| formula | space group | case | method | remark | density of states N(E) averaged over approximately E$_F$ ± 0.4 eV [states/eV per atom] |
|---|---|---|---|---|---|
| AgAl | Fd-3m | In substituting for Al, 1 in 16 | PBEsol | - | 0.349 |
| Sr4AuZn3 | Pmm2 | neutral Xe interstitial, 32-atom cell | PBEsol | - | 0.766 |
| BiSbAs$_2$ | R3m | substitutional Sn impurity at the Sb site, 1 in 7 | r2SCAN | - | 0.162 |
| SnGa$_3$La$_4$ | Pmm2 | neutral vacant Sn site, 32-atom cell | r2SCAN | - | 0.973 |
| TaTiHf$_2$N | P4/mmm | neutral vacant Ta site, 40-atom cell | r2SCAN | - | 0.678 |
| delta-Al3Ni2 | P-3m1 | Zn substituting for Ni, 1 in 12 | r2SCAN | - | 0.239 |
| WTa$_2$Se$_2$Te$_4$ | P3m1 | substitutional As impurity at the Se site (site 1 of 2), 1 in 8 | r²SCAN+rVV10 | doubtful: the cells may differ in a second way, such as a distortion that only some of them made, so their differences needn't come from the stated change | 0.543 |
| AgSO$_4$ | P$\bar{1}$ | - | r²SCAN+rVV10 | - | 0.316 |
| Cu$_2$SrAsSb | P4/nmm | substitutional Sn impurity at the Sb site, 1 in 8 | vdW-DF-C09 | - | 0.350 |
| HfTi3Al2 | P-3m1 | Zr substituting for Ti (14-fold site), 16.7% Zr | r2SCAN | - | 0.899 |
| MoNb$_2$HfO$_6$ | R3 | - | PBEsol | - | 0.582 |
| W$_3$Ta$_5$Nb | Imm2 | - | WC | - | 0.952 |